{"formula": "bare amorphous InGaZnO4", "case": "C atom (bonded to 3 H and C; 2.1 Å above the adsorbate-free surface's top heavy atom) of intact adsorbed InEt3, coverage 0.86 per nm²", "xc": "r²SCAN on r²SCAN+rVV10 geometries", "remark": "one small patch, and a learned potential made the glass; at best metastable, as a reacted form is lower", "Bader charge of C (ground state) [e]": 0.05, "Bader charge of C (with the core hole, counting its charge) [e]": -1.08, "adsorbate's gain of Bader electrons with the core hole (which overstates the charge transfer)": 0.11}
{"formula": "α-cristobalite SiO2(101) with 4.9 Q³ silanols/nm²", "case": "C atom (in a molecule with no bond to the surface; bonded to 3 F and C) of intact adsorbed CF3COOH, adsorbate coverage of 0.61 per nm²", "xc": "r²SCAN on r²SCAN+rVV10 geometries", "Bader charge of C (ground state) [e]": 1.91, "Bader charge of C (with the core hole, counting its charge) [e]": 0.94, "adsorbate's gain of Bader electrons with the core hole (which overstates the charge transfer)": 0.07}
{"formula": "pristine RuAl(110)", "case": "C atom (in C12H13Ru; bonded to H, 2 C and Ru, and to Ru of the surface) of reacted (benzene)(1,3-cyclohexadiene)ruthenium (split into C12H13Ru (on Al and Ru) and H (on Ru)), adsorbate coverage of 1.00 per nm²", "xc": "r²SCAN on r²SCAN+rVV10 geometries", "remark": "other products may be lower", "Bader charge of C (ground state) [e]": -0.34, "Bader charge of C (with the core hole, counting its charge) [e]": -1.22, "adsorbate's gain of Bader electrons with the core hole (which overstates the charge transfer)": 0.87}
{"formula": "p(2×2)-O/Ir(111) (0.25 ML, fcc hollow)", "case": "C atom (in CO; bonded to O, and to Ir of the surface; one of 2 alike) of reacted W(CO)6 (split into C4O4W (on Ir and O) and 2 × CO (on Ir)), adsorbate coverage of 0.98 per nm²", "xc": "r²SCAN on r²SCAN+rVV10 geometries", "remark": "other products may be lower", "Bader charge of C (ground state) [e]": 1.04, "Bader charge of C (with the core hole, counting its charge) [e]": 0.33, "adsorbate's gain of Bader electrons with the core hole (which overstates the charge transfer)": 1.12}
{"formula": "pristine NiAl(110)", "case": "C atom (bonded to H, N and 2 C; one of 2 alike) of intact adsorbed SiH3(NiPr2), adsorbate coverage of 1.08 per nm²", "xc": "r²SCAN on r²SCAN+rVV10 geometries", "remark": "partly dissociated, with a bond stretched by over 18%; the hole is probably overscreened in this small cell", "Bader charge of C (with the core hole, counting its charge) [e]": -0.71, "adsorbate's gain of Bader electrons with the core hole (which overstates the charge transfer)": 0.46}
{"formula": "uncovered, distorted (100) face of TaN in its cubic phase", "case": "C atom (bonded to H, 2 C and Hf; one of 5 alike) of intact adsorbed HfCp(NMe2)3, adsorbate coverage of 0.65 per nm²", "xc": "r²SCAN on r²SCAN+rVV10 geometries", "remark": "the thin slab distorts; the surface is metastable, as it has a lower form; a bond of the surface opens; the hole is probably overscreened in this small cell; a charge-transfer final state, so the main line may lie higher", "Bader charge of C (with the core hole, counting its charge) [e]": -1.29, "adsorbate's gain of Bader electrons with the core hole (which overstates the charge transfer)": 0.80}
{"formula": "clean Ge(100)-p(2×2) with buckled dimers", "case": "C atom (in C2H6N; bonded to 3 H and N; one of 2 alike) of the adsorbed product of the step Hf(NMe2)4 → Hf(NMe2)3* + NMe2*, adsorbate coverage of 0.78 per nm²", "xc": "r²SCAN on r²SCAN+rVV10 geometries", "remark": "the product may have lower forms", "Bader charge of C (ground state) [e]": 0.35, "Bader charge of C (with the core hole, counting its charge) [e]": -0.77, "adsorbate's gain of Bader electrons with the core hole (which overstates the charge transfer)": 0.19, "range of the initial-state C 1s shifts over the like atoms (highest less lowest) [eV]": 0.07}
{"formula": "surface-hydroxylated m-HfO2(-111) (2.3 OH_t and 2.3 OH_br per nm²)", "case": "C atom (bonded to 3 H and C) of intact adsorbed EtOH, adsorbate coverage of 0.76 per nm²", "xc": "r²SCAN on r²SCAN+rVV10 geometries", "Bader charge of C (ground state) [e]": 0.01, "Bader charge of C (with the core hole, counting its charge) [e]": -1.12, "adsorbate's gain of Bader electrons with the core hole (which overstates the charge transfer)": 0.09}
{"formula": "clean W(110) surface", "case": "C atom (bonded to H and 2 C, and to W of the surface) of intact adsorbed Ru(EtCp)2, adsorbate coverage of 0.88 per nm²", "xc": "r²SCAN on r²SCAN+rVV10 geometries", "remark": "partly dissociated, with a bond stretched by over 18%", "Bader charge of C (ground state) [e]": -0.23, "Bader charge of C (with the core hole, counting its charge) [e]": -1.29, "adsorbate's gain of Bader electrons with the core hole (which overstates the charge transfer)": 0.80}
{"formula": "gaseous chlorotrimethylsilane (SiMe3Cl)", "case": "C atom (bonded to 3 H and Si; one of 3 alike), isolated molecule", "xc": "r²SCAN on r²SCAN+rVV10 geometries", "Bader charge of C (ground state) [e]": -0.79, "Bader charge of C (with the core hole, counting its charge) [e]": -1.41}
{"formula": "clean Mo(110) surface", "case": "C atom (bonded to 3 H and Si; one of 3 alike) of intact adsorbed SiMe3(OEt), adsorbate coverage of 0.89 per nm²", "xc": "r²SCAN on r²SCAN+rVV10 geometries", "remark": "the hole is probably overscreened in this small cell; a charge-transfer final state, so the main line may lie higher", "Bader charge of C (with the core hole, counting its charge) [e]": -1.43, "adsorbate's gain of Bader electrons with the core hole (which overstates the charge transfer)": 0.54}
{"formula": "bare (001) surface of C54-TiSi2", "case": "C atom (in C8H21N2Si; bonded to 3 H and C; one of 6 alike) of reacted SiH2(NHtBu)2 (split into C8H21N2Si (on Si and Ti) and H (on Si)), adsorbate coverage of 0.64 per nm²", "xc": "r²SCAN on r²SCAN+rVV10 geometries", "remark": "the thin slab distorts; the surface is metastable, as it has a lower form; other products may be lower; the hole is probably overscreened in this small cell", "Bader charge of C (with the core hole, counting its charge) [e]": -1.14, "adsorbate's gain of Bader electrons with the core hole (which overstates the charge transfer)": 0.56}
{"formula": "gaseous N,N'-dimethylacetamidine (HMe-amd)", "case": "C atom (bonded to 2 N and C), isolated molecule", "xc": "r²SCAN on r²SCAN+rVV10 geometries", "Bader charge of C (ground state) [e]": 1.26, "Bader charge of C (with the core hole, counting its charge) [e]": -0.17}
{"formula": "4H-carborundum", "case": "P-on-Si substitution next to an O-on-C substitution, 4H polytype, charge +1, on the Si site with 4 C at 1.88 to 1.89 Å and the C site with 4 Si at 1.88 to 1.90 Å, atom: C with 1 P at 1.85 Å and 3 Si at 1.87 to 1.91 Å, 1.9 Å from the defect", "xc": "r²SCAN", "Bader charge of C (ground state) [e]": -2.47, "change in the Bader charge of C (from the perfect crystal) [e]": 0.26}
{"formula": "monoclinic zirconium(IV) oxide", "case": "C-on-O substitution next to a C-on-O substitution, charge -2, on the O site with 4 Zr at 2.15 to 2.27 Å and the O site with 3 Zr at 2.05 to 2.16 Å, atom: C with 1 C at 1.52 Å and 4 Zr at 2.14 to 2.73 Å, part of the defect", "xc": "r²SCAN", "Bader charge of C (ground state) [e]": -1.30}
{"formula": "pristine TiN(100)", "case": "C atom (in C2H6N; bonded to 3 H and N; one of 2 alike) of the adsorbed product of the step SiMe2(NMe2)2 → SiMe2(NMe2)* + NMe2*, adsorbate coverage of 0.86 per nm²", "xc": "r²SCAN on r²SCAN+rVV10 geometries", "remark": "the product may have lower forms; the hole is probably overscreened in this small cell", "Bader charge of C (with the core hole, counting its charge) [e]": -0.75, "adsorbate's gain of Bader electrons with the core hole (which overstates the charge transfer)": 0.55}
{"formula": "amorphous Al2O3 with 7.2 OH per nm²", "case": "C atom (in CH3O3S; bonded to 3 H and S) of reacted MeSO3H (split into CH3O3S (on Al) and H (on O)), coverage 0.90 per nm²", "xc": "r²SCAN on r²SCAN+rVV10 geometries", "remark": "one small patch, and a learned potential made the glass; the surface is metastable, as it has a lower form; other products may be lower", "Bader charge of C (ground state) [e]": -0.15, "Bader charge of C (with the core hole, counting its charge) [e]": -1.17, "adsorbate's gain of Bader electrons with the core hole (which overstates the charge transfer)": 0.08}
{"formula": "clean Ru(0001) surface", "case": "C atom (in C4H10AlO; bonded to 3 H and C; one of 2 alike) of reacted AlMe2(OiPr) (split into C4H10AlO (on Ru) and CH3 (on Ru)), adsorbate coverage of 0.99 per nm²", "xc": "r²SCAN on r²SCAN+rVV10 geometries", "remark": "other products may be lower", "Bader charge of C (ground state) [e]": 0.05}
{"formula": "Si(111), with one H on each top Si atom", "case": "C atom (in C5H3F6O2; bonded to 2 C and O) of reacted hexafluoroacetylacetone (enol) (turned into C5H3F6O2 (with H from the slab, on Si)), coverage 0.87 per nm²", "xc": "r²SCAN on r²SCAN+rVV10 geometries", "remark": "other products may be lower", "Bader charge of C (ground state) [e]": 0.41, "Bader charge of C (with the core hole, counting its charge) [e]": -0.54, "adsorbate's gain of Bader electrons with the core hole (which overstates the charge transfer)": 0.12}
{"formula": "clean (010) face of orthorhombic NiSi (Pnma, shortest axis b)", "case": "C atom (bonded to H, O and 2 C) of intact adsorbed iPrOH, adsorbate coverage of 0.89 per nm²", "xc": "r²SCAN on r²SCAN+rVV10 geometries", "remark": "the thin slab distorts; the surface is metastable, as it has a lower form", "Bader charge of C (ground state) [e]": 0.33, "Bader charge of C (with the core hole, counting its charge) [e]": -0.68, "adsorbate's gain of Bader electrons with the core hole (which overstates the charge transfer)": 0.46}
{"formula": "hydroxylated wurtzite ZnO(0001), with 5.6 bridging OH per nm²", "case": "C atom (in C2H5Zn; bonded to 2 H, C and Zn) of the adsorbed product of the step O-H* + ZnEt2 → O-ZnEt* + C2H6, coverage 0.92 per nm²", "xc": "r²SCAN on r²SCAN+rVV10 geometries", "remark": "the slab has an unscreened polarization field; the product may have lower forms", "Bader charge of C (ground state) [e]": -0.27, "Bader charge of C (with the core hole, counting its charge) [e]": -1.13, "adsorbate's gain of Bader electrons with the core hole (which overstates the charge transfer)": 0.21}
{"formula": "gaseous diethyl sulfide (Et2S)", "case": "C atom (bonded to 2 H, C and S; one of 2 alike), free gas-phase molecule", "xc": "r²SCAN on r²SCAN+rVV10 geometries", "Bader charge of C (ground state) [e]": -0.08, "Bader charge of C (with the core hole, counting its charge) [e]": -1.12}
{"formula": "pristine GaN(10-10)", "case": "C atom (bonded to 2 C and N) of intact adsorbed aniline, adsorbate coverage of 1.01 per nm²", "xc": "r²SCAN on r²SCAN+rVV10 geometries", "Bader charge of C (ground state) [e]": 0.25}
{"formula": "gaseous dicobalt octacarbonyl (Co2(CO)8)", "case": "C atom (bonded to O and 2 Co; one of 8 alike), free gas-phase molecule", "xc": "r²SCAN on r²SCAN+rVV10 geometries", "Bader charge of C (ground state) [e]": 0.87, "Bader charge of C (with the core hole, counting its charge) [e]": 0.24, "range of the initial-state C 1s shifts over the like atoms (highest less lowest) [eV]": 0.22}